Calculated properties

gas-phase reaction Zr(NMe2)4(PH3) → Zr(NMe2)4 + PH3; r²SCAN-D4//PBE0-D3(BJ) (remark: not checked against measurements); bond dissociation enthalpy at 298 K 16.1 kJ/mol